formula & symmetry & case & functional & remark & smallest-magnitude principal value of the ¹³C hyperfine tensor [MHz] & intermediate-magnitude principal value of the ¹³C hyperfine tensor [MHz] & largest-magnitude principal value of the ¹³C hyperfine tensor [MHz] & core-polarization correction to the ¹³C Fermi-contact hyperfine coupling [MHz] \\
\hline
C & Fd-3m & Se on C's site, charge -1, spin 1/2, about Cs symmetry, nucleus: C with 4 C at 1.51 to 1.55 Å, 3.78 Å from the atom with the most spin, mean of 2 alike & HSE & this charge is never the stable one; probably depends on the cell's size & 25.9 & 26.1 & 29.1 & -0.54 \\
4H-SiC & P6_3mc, No. 186 & As–Mg complex (As_Si–Mg_Si), 4H polytype, charge +1, spin 1, on the hexagonal site of Si and the quasi-cubic site of Si, about Cs symmetry, nucleus: C with 4 Si at 1.88 to 1.89 Å, 2.88 Å from the atom with the most spin, mean of 2 alike & HSE & - & 4.16 & 4.28 & 14.1 & -3.54 \\